C14 YOs₂ in P6₃/mmc by r2SCAN + spin-orbit coupling (remark: not checked against measurements; the phonons aren't converged; the lattice has imaginary phonons at 295 K in one or more functionals) -> product of bulk resistivity and electron mean free path for current along a, with constant mean free path 16.7 ×10⁻¹⁶ Ω m², (ρ₀λ)_c, constant mean free path 8.98 ×10⁻¹⁶ Ω m², ρλ averaged over directions at constant λ 13.0 ×10⁻¹⁶ Ω m²
Pd₃Be in Cmcm by r2SCAN + spin-orbit coupling (remark: not checked against measurements) -> product of bulk resistivity and electron mean free path for current along a, with constant mean free path 9.51 ×10⁻¹⁶ Ω m², ρ₀λ product along b (constant mean free path approximation) 12.9 ×10⁻¹⁶ Ω m², (ρ₀λ)_c, constant mean free path 15.2 ×10⁻¹⁶ Ω m², ρλ averaged over directions at constant λ 12.1 ×10⁻¹⁶ Ω m²